DFT results

According to r2SCAN with hybrid band edges, amorphous Ho0.9Ge0.1O1.55 on monolayer WSe2 (remark: a learned potential made the glass; this method failed its lab check; 4f levels left out) has an electron barrier height of 2.484 eV and a hole barrier height of 1.325 eV.
According to r2SCAN with HSE06 band edges, TiZn3 on SiGe(001) (remark: this method failed its lab check) has an n-type Schottky barrier height of 0.44 eV and a p-type Schottky barrier height of 0.60 eV.
At the HSE level, interfacial Pt_Ti in TiSi(101)/Si(001) (1.69×10¹⁴ per cm²) (remark: another sort of site lies lower; a lone dopant may differ; an idealized interface; the same calculation in r2SCAN failed its lab check) shows a barrier height for electrons (ΦB,n) of 0.60 eV and a Schottky barrier height for holes of 0.56 eV.
According to r2SCAN with HSE06 band edges, crystalline Ti on amorphous HfSiO4 with 4.5 O/nm² between them (remark: a learned potential made the glass; doubtful) has a p-type Schottky barrier height of 4.862 eV.
At the r2SCAN+rVV10 with HSE06 band edges level, ZnSe(100)/GaP(100), fit 2 (remark: this method missed its lab check) shows a conduction-band edge of ZnSe above that of GaP of 0.00 eV.
According to r²SCAN, VB2/GaAs(100) has an energy per unit interface area of 1.98 J/m2.
According to r2SCAN+rVV10, Cu3Au(111) on AlN(11−20) (wurtzite structure) has a metal–substrate distance of 2.09 Å.
According to r2SCAN with HSE06 band edges, a film of TiZr on a-HfSiO4 (remark: a learned potential made the glass; doubtful) has a p-type Schottky barrier height of 4.817 eV.